DFT results

Task: estimate the r2SCAN+rVV10 result for a single rhodium adatom at an A-type step, with its square microfacet, on Ru(0001) (remark: this method missed its lab check on barriers; the program warned about an electronic state; the slab's magnetism may be an artefact).
Answer: barrier for descending the step by a hop, from its upper edge 0.885 eV and Ehrlich-Schwoebel barrier by a hop (descent saddle less terrace saddle) 0.453 eV